DFT results

the aqueous cleavage of the Si-N bond of Si(OH)3-NHSiH3 (a cluster model of silicon nitride) by H3PO4 with H3O⁺, 3 further explicit waters, etchant at 1 mol/L, its parts already together, associative path by LC-ωPBE-D3(BJ)/SMD//B3LYP-D4 (remark: this method missed its lab check) → free energy of the pre-reaction complex with respect to the isolated reactants at 25 °C 5.5 kJ mol⁻¹, G_rel of the 1st TS (forming Si–O bond, 25 °C, zero at separated reactants) 31.0 kJ mol⁻¹, G_rel of the intermediate (adduct, 25 °C, separated reactants as reference) -8.1 kJ mol⁻¹, relative free energy of TS2 at 25 °C (Si-N cleavage, separated reactants taken as zero) 10.8 kJ mol⁻¹, ΔGPC relative to isolated reactants (T = 25 °C) -54.0 kJ mol⁻¹
(-111)-oriented monoclinic HfO2 after surface hydroxylation (2.3 × 10¹⁴ terminal and 2.3 × 10¹⁴ bridging OH groups/cm²), N atom (in C9H24HfN3O3; bonded to 2 C and Hf, and to Hf of the surface; one of 2 alike) of the adsorbed product of the step O-Hf(NEtMe)3* + O3 → O-Hf(NEtMe)2(NMeCHMe-OOOH)* (earlier: Hf(NEtMe)4 binds at O-H and loses NEtMe as HNEtMe), at a coverage of 0.76/nm² by PBEsol ΔSCF on r2SCAN+rVV10 geometries (remark: its lab check passed, but had no case like this; the product may have lower forms) → N 1s binding energy (referenced to the vacuum level of the adsorbate-free surface, calibrated to one measured line) 403.36 eV